[r2SCAN with half a core hole] InGaZnO₄ in the amorphous phase, O atom (of a hydroxyl; neighbours Zn at 1.96 Å (which has 4 O), Zn at 2.14 Å (5 O), Ga at 2.30 Å (6 O); H at 0.983 Å; 0.98 Å from the defect) at interstitial H (charge +1; as a hydroxyl; nearest metals Ga at 2.5 Å, Zn at 2.5 Å, Zn at 2.7 Å, Ga at 2.8 Å and Ga at 3.0 Å), broadened by 1 eV, energy scale aligned to the experimental peak of ZnO (remark: not checked against measurements; a learned potential made the glass; includes a lasting rearrangement of the glass): O K-edge XANES peak height (absolute cross section, peak 1 of 3) = 0.88 Mb, O K-edge XAS peak cross-section (peak 2 of 3) = 1.33 Mb, photoabsorption cross-section σ at the 3rd of 3 O K-edge peaks = 0.46 Mb